| Compound | Space group | Theory | Result |
|---|---|---|---|
| ZnP | Pbca | r2SCAN+rVV10 | cell volume per atom 17.0 A^3/atom |
| Co₂MnAl | Fm-3m, cubic | DFT-r2SCAN | shear modulus G 118 GPa; Young's modulus 296 GPa |